Calculated properties

tetragonal Li2ZnSnS4 (I-42m); HSE06+D3; net spin moment 0.00 μB/atom
trigonal CaMg2As2 (P-3m1); r²SCAN+rVV10; incompressibility 56 GPa